| crystal | space group | case | functional | zero-phonon line (ZPL) for electron capture at q = +1 [eV] | Franck–Condon relaxation energy on electron trapping by the +1 charge state [eV] | mean phonon energy ħω for electron capture at q = +1 [meV] | lower bound on the Huang–Rhys factor S for electron capture in charge state +1 | classical barrier for electron capture by multiphonon emission at a center of charge +1 [eV] | emission peak energy for radiative electron capture in charge state +1 [eV] |
|---|---|---|---|---|---|---|---|---|---|
| 4H-SiC | P63mc | Ru_Si defect, site 2b, first coordination shell 4 × C, average site–C distance 1.89 Å | HSE06 | 2.43 | 0.25 | 92 | 2.8 | 4.66 | 2.18 |